DFT results

[r2SCAN] Cd5Hg2SeTe6 (Imm2), +3% biaxial strain in the (001) plane, other dimensions held: mean nearest-neighbour distance = 2.843 Å, shortest center-to-vertex distance in the Te coordination polyhedron = 2.881 Å, maximum distance from Te to its first-shell neighbors = 2.911 Å
[PBEsol] InGaAlN₃ (Cc), (100)-plane biaxial strain: +2.4%, cell clamped out of plane: mean nearest-neighbour distance = 1.971 Å, shortest center-to-vertex distance in the N coordination polyhedron = 1.914 Å, maximum distance from N to its first-shell neighbors = 2.199 Å